{"formula": "Al₂O₅V", "sg": "Cmcm", "xc": "r²SCAN+U", "remark": "the magnetic order is undecided", "net magnetization [μB per atom]": 0.12}
{"formula": "Sn2NbTe6", "sg": "P-1", "xc": "r²SCAN+rVV10", "net magnetization [μB per atom]": 0.00}
{"formula": "As₂Se₃V₃", "sg": "P1", "xc": "r²SCAN+rVV10", "net magnetization [μB per atom]": 0.00}
{"formula": "CoFe3In3SnO12", "sg": "R3", "xc": "r²SCAN+U", "net magnetization [μB per atom]": 0.10}
{"formula": "Sr2N2S", "sg": "I41/amd", "xc": "r²SCAN", "net magnetization [μB per atom]": 0.00}
{"formula": "As₃Cr₃Sc", "sg": "P6₃/mmc", "xc": "r²SCAN+rVV10", "remark": "the magnetic order is undecided", "net magnetization [μB per atom]": 0.50}
{"formula": "CaLaMgTaO6", "sg": "R3", "xc": "r²SCAN", "net magnetization [μB per atom]": 0.00}
{"formula": "S₅SiTi₂", "sg": "P1̄", "xc": "r²SCAN+rVV10", "remark": "the magnetic order is undecided", "net magnetization [μB per atom]": 0.06}
{"formula": "GaIrMn₄Rh₂", "sg": "I4̄m2", "xc": "r²SCAN", "net magnetization [μB per atom]": 0.00}
{"formula": "gamma-O₅Ti₃", "xc": "r²SCAN+U", "remark": "the magnetic order is undecided", "net magnetization [μB per atom]": 0.25}
{"formula": "GaS₅SnTa", "sg": "P3m1", "xc": "r²SCAN+rVV10", "remark": "the magnetic order is undecided", "net magnetization [μB per atom]": 0.09}
{"formula": "Ge₃MoSr₃V₂", "sg": "Pmm2", "xc": "r²SCAN", "net magnetization [μB per atom]": 0.01}
{"formula": "Cl₂CrHO", "sg": "Fddd", "xc": "r²SCAN+U", "net magnetization [μB per atom]": 0.00}
{"formula": "Mn₂MoO₆", "sg": "P1̄", "xc": "r²SCAN+U", "net magnetization [μB per atom]": 0.00}
{"formula": "Bi₂Sb₂Se₅Te", "sg": "P2₁/m", "xc": "r²SCAN+rVV10", "net magnetization [μB per atom]": 0.00}
{"formula": "Ac₄F₈Hf₃Ni₄Sn₄", "sg": "P3m1", "xc": "HSE", "net magnetization [μB per atom]": 0.00}
{"formula": "W3C2", "sg": "Pm", "xc": "r²SCAN", "net magnetization [μB per atom]": 0.00}
{"formula": "C₃Ta₂W", "sg": "P3̄m1", "xc": "r²SCAN", "net magnetization [μB per atom]": 0.00}
{"formula": "Co₃NiSn₂", "sg": "P3̄", "xc": "r²SCAN", "remark": "the magnetic order is undecided", "net magnetization [μB per atom]": 0.81}
{"formula": "MgPNS2", "sg": "P212121", "xc": "r²SCAN+rVV10", "net magnetization [μB per atom]": 0.00}
{"formula": "O₃TiV", "sg": "R3c", "xc": "HSE", "net magnetization [μB per atom]": 0.00}
{"formula": "S₅Sc₂Zn₂", "sg": "R3̄m", "xc": "r²SCAN+rVV10", "net magnetization [μB per atom]": 0.00}
{"formula": "BaClHgI", "sg": "P4/nmm", "xc": "r²SCAN", "net magnetization [μB per atom]": 0.00}
{"formula": "Bi3O4", "sg": "Fm-3m", "xc": "r²SCAN+rVV10", "net magnetization [μB per atom]": 0.00}